Simulation summary

formula  system  method  remark  log10(θ) at adsorption-desorption equilibrium for the intact molecule, 250 °C, reactions ignored
clean Cu(110)  HfCl4 adsorbed on a full inhibitor layer of butanethiol (bound by BuSH → C4H9S* + ½ H2; 5.6 per nm²), 1.08 nm² surface unit cell, gas-phase pressure of 10 Pa  transition-state theory on rev-vdW-DF2//r2SCAN+rVV10  not checked against measurements; with estimated vibrations  -10.6
clean W(110)  HfCl4 adsorbed on a full inhibitor layer of acetone (bound by acetone → C3H5O* + ½ H2; 4.7 per nm²), 1.48 nm² surface unit cell, gas-phase pressure of 10 Pa  transition-state theory on optB88-vdW//r2SCAN+rVV10  not checked against measurements; the adsorbed precursor has a lower state, perhaps behind a barrier; with estimated vibrations  -8.1
amorphous HfO<sub>2</sub> film surface with an areal OH density of 6.7/nm²  (cyclopentadienyl)tris(dimethylamido)hafnium adsorbed on a full inhibitor layer of octylphosphonic acid (bound by OctPO3H2 + OH* → PC8H17O3* + H* + H2O; 5.0 per nm²), 1.19 nm² surface unit cell, gas-phase pressure of 10 Pa  transition-state theory on r2SCAN+rVV10  not checked against measurements; one patch of a glass that a learned potential made; the reference layer relaxed to a lower form; with estimated vibrations  -10.0
OH-covered wurtzite CoO(0001) (5.7 bridging OH/nm²) as a model for the native oxide on Co  bis(tert-butylimido)bis(dimethylamido)molybdenum adsorbed, 1.40 nm² surface unit cell, gas-phase pressure of 10 Pa  transition-state theory on HSE06-D3(BJ)//r2SCAN+rVV10  not checked against measurements  -4.4
bare TiN(100)  bis(ethylcyclopentadienyl)ruthenium adsorbed on a full inhibitor layer of pentanenitrile (bound by BuCN → C5H8N* + ½ H2; 2.8 per nm²), less one molecule per cell,, 1.78 nm² cell, gas at 10 Pa  transition-state theory on rev-vdW-DF2//r2SCAN+rVV10  not checked against measurements; its electronic state is in doubt; with estimated vibrations  -3.1
bare Ru(0001)  tricarbonyl(trimethylenemethane)ruthenium adsorbed on a full inhibitor layer of butylsilane (bound by SiH3(nBu) → SiC4H10* + H2; 6.3 per nm²), 1.57 nm² cell, gas at 10 Pa  transition-state theory on rev-vdW-DF2//r2SCAN+rVV10  not checked against measurements; the reference layer relaxed to a lower form; with estimated vibrations  -11.5
clean Mo(110)  bis(acetylacetonato)dicarbonylruthenium adsorbed, 1.54 nm² surface unit cell, gas-phase pressure of 10 Pa  transition-state theory on optB88-vdW//r2SCAN+rVV10  not checked against measurements; the adsorbed molecule has a nearly broken bond  0.0
amorphous SiO<sub>2</sub> film surface with an areal OH density of 4.1/nm²  tetrakis(dimethylamido)hafnium adsorbed on a full inhibitor layer of octylphosphonic acid (bound by OctPO3H2 + OH* → PC8H18O3* + H2O; 4.1 per nm²), 1.45 nm² surface unit cell, gas-phase pressure of 10 Pa  transition-state theory on ωB97M-V//r2SCAN+rVV10  not checked against measurements; one patch of a glass that a learned potential made; the slab has a lower form; with estimated vibrations  -6.9
clean Pt(111)  H2O adsorbed on a full inhibitor layer of butanethiol (bound by BuSH → C4H9S* + ½ H2; 5.4 per nm²), 1.67 nm² surface unit cell, gas-phase pressure of 10 Pa  transition-state theory on rev-vdW-DF2//r2SCAN+rVV10  r2SCAN+rVV10 missed its lab check on layers' densities and losses; the reference surface relaxed to a lower form  -10.3
β-Si3N4(0001) with 6.0 Si-H and 6.0 NH per nm²  tricarbonyl(2,3-dimethylbutadiene)ruthenium adsorbed, 1.50 nm² cell, gas at 10 Pa  transition-state theory on HSE06-D3(BJ)//r2SCAN+rVV10  not checked against measurements  -8.0
Si(100)-(2×1), with one H on each dimer atom, carrying the product of Ru(PhEt)(Et-chd) → Ru(PhEt)* + Et-chd  H2 adsorbed, 1.18 nm² surface unit cell, gas-phase pressure of 10 Pa  transition-state theory on r2SCAN+rVV10  not checked against measurements; the precursor's own reaction is doubtful  -7.4